Calculated properties

According to optB88-vdW//r2SCAN+rVV10, the reaction C5H9O2* → C5H9O* + O* at a full inhibitor layer of pivalic acid (bound by tBuCOOH → C5H9O2* + ½ H2; 3.9 per nm²) on pristine TiN(100) (1.78 nm² cell) (remark: r2SCAN+rVV10 missed its lab check on layers' densities and losses; the products may lie far above their lowest places) has a reaction energy (to the adsorbed products) of 1.79 eV.
At the transition-state theory on HSE06-D3(BJ)//r2SCAN+rVV10 level, the reaction HfCl4 → HfCl3* + Cl* at a full inhibitor layer of CF3C2H4SH (bound by CF3C2H4SH + OH* → C3H4SF3* + H2O; 3.3 per nm²) on a-HfO₂ with an OH site density of 6.7 sites/nm² (1.19 nm² cell, gas at 10 Pa) (remark: not checked against measurements; from a constrained structure, not a true saddle; one patch of a glass that a learned potential made; the product can fall back, so it assumes a further step that takes 1 s; the top may be a constrained point on the way into the layer; with estimated vibrations) shows a log10 of the net rate per site in s⁻¹, ignoring competing reactions (150 °C) of -6.8, a log10 of the net rate per site in s⁻¹, ignoring competing reactions (250 °C) of -6.5 and a log10 of the net rate per site in s⁻¹, ignoring competing reactions (350 °C) of -7.6.